DFT results

We ran DFT (r2SCAN) on LiCa2CoN2 (P42/mnm) and found that its electron eff. mass (ab plane) is 0.94 m_e and its electron m* (∥ c) is 10 m_e. We ran hybrid DFT (HSE06) on Th2PuO6 (P-3m1) and found that its calculated min. direct gap is 3.25 eV. When Y8ZnIn3 (P63mc) is calculated with DFT (r2SCAN), the number of electrons in occupied 4d states per Y atom is 2.1, the centroid of the occupied Y 4d PDOS (E_F = 0) is -1.45 eV, the number of electrons in occupied 3d states per Zn atom is 9.9, the centroid of the occupied Zn 3d PDOS (E_F = 0) is -7.19 eV, the number of electrons in occupied 5s states per In atom is 1.2 and the centroid of the occupied In 5s PDOS (E_F = 0) is -5.80 eV. We ran DFT (r2SCAN) on Ta3PdN (Cmcm) and found that its average Ta Bader charge is 1.12 e, its average Pd Bader charge is -1.46 e and its average N Bader charge is -1.91 e. When PtSn3S8 (R-3m) is calculated with r²SCAN+rVV10, the average Bader volume of Pt is 15.7 Å³, the average Bader volume of Sn is 14.4 Å³ and the average Bader volume of S is 26.3 Å³. We ran hybrid DFT (HSE06) on ScCmO4 (P4/mmm) and found that its calculated energy gap for one spin direction is 4.83 eV. When Fe4O4(AsO4)3 (P-43m) is calculated with r²SCAN+U shifted to the HSE06 gap, the static index of refraction (electronic only) is 2.23, the optical dielectric constant is 4.97, the optical constant n at 589 nm is 2.40, the energy at which direct absorption first reaches 1 per micrometre is 1.58 eV, the calculated excess of the optical onset over the energy gap is 0.01 eV and the energy at which direct absorption first reaches 10 per micrometre is 1.59 eV. When BiScTaO6 (P42nm) is calculated with DFT (r2SCAN), the average Bi Bader charge is 2.28 e, the average Sc Bader charge is 2.15 e, the average Ta Bader charge is 3.03 e and the average O Bader charge is -1.24 e.